Calculated properties

DFT (r2SCAN) predicts that substitutional lithium on the molybdenum site (Li<sub>Mo</sub>) in rhombohedral MoAl<sub>5</sub> [No. 167] (1 out of 8) has a unit-cell parameter a of 4.906 Å, a c lattice constant of 26.34 Å, a mean dopant-site bond length (CN = 12) of 2.808 Å and a lattice volume change on a per-atom basis of 0.625 %.
DFT (r2SCAN) gives substitutional lead on the indium site (Pb<sub>In</sub>) in orthorhombic In<sub>2</sub>SnO<sub>5</sub> [No. 63] (1 out of 8) an energy of substitution of 2.63 eV.
hybrid DFT (HSE06) predicts that a neutral Ga vacancy (5-fold site) in BaPt2Ga2 [P4/nmm] (30-atom cell) has a near-Fermi-level density of states (DOS, window half-width ≈ 0.4 eV) of 0.426 states/eV per atom.
WC gives the (110) surface of HfMoSi4 [P4/mmm] (9.1 Å film) a calculated energy band gap of 0.00 eV.
r2SCAN+rVV10 gives neutral antisite platinum on the titanium sublattice (Pt<sub>Ti</sub>) (site 1 of 2) in trigonal Ti<sub>2</sub>SnPtS<sub>8</sub> [No. 156] (supercell of 36 atoms) an average nearest-neighbor outward relaxation at the defect site of -0.029 Å and a maximum host-atom displacement Δr<sub>max</sub> of 0.033 Å.
vdW-DF-cx predicts that a (11-20)-oriented rhombohedral MoPd<sub>3</sub> surface [No. 166] (8.2 Å thick layer) has a near-Fermi-level density of states (DOS, window half-width ≈ 0.2 eV) of 1.059 states/eV per atom.
DFT (PBEsol) gives the neutral bromine vacancy (V<sub>Br</sub>) (6-fold site) in orthorhombic Rb<sub>2</sub>GeClBr<sub>3</sub> [No. 71] (35-atom simulation cell, with respect to the elemental phases) a formation energy E<sub>f</sub> of 2.93 eV.
hybrid DFT (HSE06) gives a (11-20)-oriented rhombohedral Pb<sub>2</sub>STe surface [No. 160] (8.5 Å thick layer) an ionization potential of 5.06 eV.